## breaking of the Si-Ge bond in a cluster model of SiGe, Si(GeH3)(OH)F-GeH3, on reaction with HF in the aqueous phase, 3 extra explicit H2O, [etchant] = 1 M, associative pathway
r²SCAN-D4/SMD//B3LYP-D4 results
remark: this method missed its lab check
reactant-complex free energy at 25 °C, referenced to the free reactants: 14.0 kJ/mol
free energy of TS1 with respect to the isolated reactants at 25 °C (Si–F formation with 2 H transfers): 33.7 kJ/mol
free-energy difference at 25 °C (first intermediate, an adduct, minus separated reactants): 21.8 kJ/mol
ΔG‡(TS2) with respect to the separated reactants for Si–Ge bond scission at 25 °C: 56.3 kJ/mol
relative free energy of the bond-cleaved second intermediate bearing a new group on its center (25 °C, sum of isolated reactants set to zero): 33.9 kJ/mol
G_rel of the product complex (25 °C, reference: infinitely separated reactants): -90.0 kJ/mol

## H3PO4-mediated hydrolytic scission of the Si–O bond in aqueous SiF3-OTi(OH)3 (a molecular model of titanium silicate), 3 extra explicit H2O, [etchant] = 1 M, associative pathway
PBE0-D3(BJ)/SMD//B3LYP-D4 results
remark: this method missed its lab check; includes the metal's uptake of water; the metal may hold too few waters; forms with a further bridge, which can be much lower, were left out
reactant-complex free energy at 25 °C, referenced to the free reactants: 2.2 kJ/mol
activation free energy from the separated reactants to the first transition state (Si–O bond formation) at 25 °C: 26.3 kJ/mol
free-energy difference at 25 °C (first intermediate, an adduct, minus separated reactants): 11.2 kJ/mol
Gibbs free energy of the second transition state (H transfer) relative to the separated reactants at 25 °C: 10.4 kJ/mol
Gibbs free energy of the second intermediate (adduct) relative to the separated reactants at 25 °C: 0.2 kJ/mol
ΔG‡ for Si-O bond formation via TS3 measured from the separated reactants at 25 °C: 31.0 kJ/mol